Simulation summary

Within TASK, Br6Ca2Hg (#12) (remark: doubtful) is found to have a hole mass (harmonic mean over directions) of 1.330 m_e.